Computed values

With r2SCAN, we obtain for triclinic ScMg₂In₃ (P1̄) a per-atom electron population of the occupied Sc(3d) states of 2.0, an occupied Sc 3d band center relative to the Fermi level of -1.40 eV, a per-atom electron population of the occupied In(5s) states of 1.3, an occupied In 5s band center relative to the Fermi level of -5.51 eV, a per-atom electron population of the occupied In(5p) states of 2.6 and an occupied In 5p band center relative to the Fermi level of -2.97 eV.

With r2SCAN, we obtain for tetragonal BaSr₂Zn (P4mm) a per-atom electron population of the occupied Ba(5p) states of 6.0, an occupied Ba 5p band center relative to the Fermi level of -14.34 eV, a per-atom electron population of the occupied Zn(3d) states of 10 and an occupied Zn 3d band center relative to the Fermi level of -7.13 eV.

Calculations on tetragonal MgIr₂Si₂ (I4/mmm) with r2SCAN yield a per-atom electron population of the occupied Ir(5d) states of 8.3, an occupied Ir 5d band center relative to the Fermi level of -3.73 eV, a per-atom electron population of the occupied Si(3p) states of 2.7 and an occupied Si 3p band center relative to the Fermi level of -5.55 eV.

With r2SCAN, we obtain for triclinic Bi₆MgO₄(AsO₄)₄ (P1̄) a per-atom electron population of the occupied As(4p) states of 1.2, a centroid of the occupied As 4p PDOS (E_VBM = 0) of -4.77 eV, a per-atom electron population of the occupied O(2p) states of 5.0 and a centroid of the occupied O 2p PDOS (E_VBM = 0) of -2.49 eV.

Calculations on monoclinic BaGd₂Cl₈ (C2/m) with r²SCAN+rVV10 yield a per-atom electron population of the occupied Ba(5p) states of 6.0, a centroid of the occupied Ba 5p PDOS (E_VBM = 0) of -11.21 eV, a per-atom electron population of the occupied Gd(5d) states of 1.6, a per-atom electron population of the occupied Gd(4f) states of 7.1, a centroid of the occupied Gd 4f PDOS (E_VBM = 0) of -3.77 eV and a per-atom electron population of the occupied Cl(3p) states of 5.5.

With r²SCAN+rVV10, we obtain for monoclinic AgTe (C2/m) a per-atom electron population of the occupied Ag(4d) states of 9.8, an occupied Ag 4d band center relative to the Fermi level of -4.70 eV, a per-atom electron population of the occupied Te(5s) states of 1.9, an occupied Te 5s band center relative to the Fermi level of -11.72 eV, a per-atom electron population of the occupied Te(5p) states of 4.4 and an occupied Te 5p band center relative to the Fermi level of -3.33 eV.

Calculations on orthorhombic TaZn (Cmme) with r2SCAN yield a per-atom electron population of the occupied Ta(5d) states of 4.2, an occupied Ta 5d band center relative to the Fermi level of -2.13 eV, a per-atom electron population of the occupied Zn(3d) states of 9.9 and an occupied Zn 3d band center relative to the Fermi level of -7.68 eV.

Calculations on Rh3CuB2 (C2/m) with r2SCAN yield a per-atom electron population of the occupied Rh(4d) states of 8.2, an occupied Rh 4d band center relative to the Fermi level of -3.15 eV, a per-atom electron population of the occupied Cu(3d) states of 9.7, an occupied Cu 3d band center relative to the Fermi level of -2.55 eV, a per-atom electron population of the occupied B(2p) states of 2.3 and an occupied B 2p band center relative to the Fermi level of -5.22 eV.

With r²SCAN+rVV10, we obtain for monoclinic K₂CeBr₂Cl₄ (C2/m) a per-atom electron population of the occupied K(3p) states of 6.0, a centroid of the occupied K 3p PDOS (E_VBM = 0) of -11.50 eV, a per-atom electron population of the occupied Ce(5d) states of 2.1, a per-atom electron population of the occupied Ce(4f) states of 1.0, a centroid of the occupied Ce 4f PDOS (E_VBM = 0) of -0.60 eV and a per-atom electron population of the occupied Br(4p) states of 5.4.

Calculations on Ce2MgN2Se2 (C2/m) with r2SCAN yield a per-atom electron population of the occupied Ce(5d) states of 1.8, a centroid of the occupied Ce 5d PDOS (E_VBM = 0) of -2.75 eV, a per-atom electron population of the occupied Ce(4f) states of 1.0, a centroid of the occupied Ce 4f PDOS (E_VBM = 0) of -1.34 eV, a per-atom electron population of the occupied N(2p) states of 3.9 and a centroid of the occupied N 2p PDOS (E_VBM = 0) of -2.15 eV.

With r2SCAN, we obtain for Ba2Pt6InGe (C2/m) a per-atom electron population of the occupied In(5p) states of 2.3, an occupied In 5p band center relative to the Fermi level of -3.13 eV, a per-atom electron population of the occupied Ge(4s) states of 1.4, an occupied Ge 4s band center relative to the Fermi level of -9.53 eV, a per-atom electron population of the occupied Ge(4p) states of 2.9 and an occupied Ge 4p band center relative to the Fermi level of -3.94 eV.

Calculations on monoclinic LuCl₃ (lutetium chloride) (C2/m) with r²SCAN+rVV10 yield a per-atom electron population of the occupied Lu(5d) states of 1.7, a per-atom electron population of the occupied Lu(4f) states of 14, a centroid of the occupied Lu 4f PDOS (E_VBM = 0) of -2.61 eV, a per-atom electron population of the occupied Cl(3p) states of 5.4 and a centroid of the occupied Cl 3p PDOS (E_VBM = 0) of -1.38 eV.

With r²SCAN+rVV10, we obtain for rhombohedral RbIn₂AcBr₆ (R3) a per-atom electron population of the occupied Ac(5f) states of 0.4, a centroid of the occupied Ac 5f PDOS (E_VBM = 0) of -2.06 eV, a per-atom electron population of the occupied Br(4p) states of 5.4 and a centroid of the occupied Br 4p PDOS (E_VBM = 0) of -2.13 eV.

Calculations on tetragonal VAuGa (P4/nmm) with r2SCAN yield a per-atom electron population of the occupied Ga(4p) states of 2.5 and an occupied Ga 4p band center relative to the Fermi level of -3.78 eV.

With r²SCAN+U, we obtain for monoclinic LuCrO₂ (P2/c) a per-atom electron population of the occupied O(2p) states of 5.0 and a centroid of the occupied O 2p PDOS (E_VBM = 0) of -4.52 eV.

With r2SCAN, we obtain for Co3Al (Fm-3m) a per-atom electron population of the occupied Co(3d) states of 7.8, an occupied Co 3d band center relative to the Fermi level of -2.91 eV, a per-atom electron population of the occupied Al(3p) states of 2.7 and an occupied Al 3p band center relative to the Fermi level of -4.15 eV.

With r2SCAN, we obtain for AgZn3 (Imm2) a per-atom electron population of the occupied Ag(4d) states of 9.9, an occupied Ag 4d band center relative to the Fermi level of -5.57 eV, a per-atom electron population of the occupied Zn(3d) states of 10 and an occupied Zn 3d band center relative to the Fermi level of -7.86 eV.

With r2SCAN, we obtain for Zr5FeSn3 (P63/mcm) a per-atom electron population of the occupied Sn(5p) states of 3.0 and an occupied Sn 5p band center relative to the Fermi level of -2.59 eV.

Calculations on MgTiCuIn (P4mm) with r2SCAN yield a per-atom electron population of the occupied Ti(3d) states of 3.0, an occupied Ti 3d band center relative to the Fermi level of -1.60 eV, a per-atom electron population of the occupied Cu(3d) states of 9.7, an occupied Cu 3d band center relative to the Fermi level of -3.43 eV, a per-atom electron population of the occupied In(5s) states of 1.2 and an occupied In 5s band center relative to the Fermi level of -6.06 eV.

With r²SCAN+rVV10, we obtain for triclinic C₆H₆CdN₄ (P1̄) a per-atom electron population of the occupied Cd(4d) states of 9.9, a centroid of the occupied Cd 4d PDOS (E_VBM = 0) of -6.76 eV, a per-atom electron population of the occupied C(2p) states of 2.7, a centroid of the occupied C 2p PDOS (E_VBM = 0) of -4.23 eV, a per-atom electron population of the occupied N(2p) states of 3.5 and a centroid of the occupied N 2p PDOS (E_VBM = 0) of -3.64 eV.

Calculations on La3ZnGaSe7 (P63) with r²SCAN+rVV10 yield a per-atom electron population of the occupied La(5d) states of 1.8, a per-atom electron population of the occupied La(4f) states of 0.2, a centroid of the occupied La 4f PDOS (E_VBM = 0) of -1.43 eV, a per-atom electron population of the occupied Zn(3d) states of 10, a centroid of the occupied Zn 3d PDOS (E_VBM = 0) of -7.10 eV and a per-atom electron population of the occupied Ga(4s) states of 1.0.

With r2SCAN, we obtain for orthorhombic YNiGaAl₃ (Cmcm) a per-atom electron population of the occupied Ga(4p) states of 2.2, an occupied Ga 4p band center relative to the Fermi level of -3.02 eV, a per-atom electron population of the occupied Al(3p) states of 2.2 and an occupied Al 3p band center relative to the Fermi level of -3.77 eV.

Calculations on half-Heusler HoNiSb with r2SCAN yield a per-atom electron population of the occupied Ho(5d) states of 2.3, a centroid of the occupied Ho 5d PDOS (E_VBM = 0) of -2.68 eV, a per-atom electron population of the occupied Ni(3d) states of 8.9, a centroid of the occupied Ni 3d PDOS (E_VBM = 0) of -1.83 eV, a per-atom electron population of the occupied Sb(5s) states of 1.5 and a centroid of the occupied Sb 5s PDOS (E_VBM = 0) of -9.99 eV.

With r2SCAN, we obtain for Ru4Ga3Sn (P4/mmm) a per-atom electron population of the occupied Sn(5s) states of 1.1, an occupied Sn 5s band center relative to the Fermi level of -8.75 eV, a per-atom electron population of the occupied Sn(5p) states of 2.4 and an occupied Sn 5p band center relative to the Fermi level of -4.42 eV.